Calculated properties

PbMnPuO₅ (C2/c)
functional: DFT-HSE06
calculated band gap: 1.62 eV

KAgZrTeSe₂ (P2₁/m)
functional: r²SCAN+rVV10
calculated band gap: 0.00 eV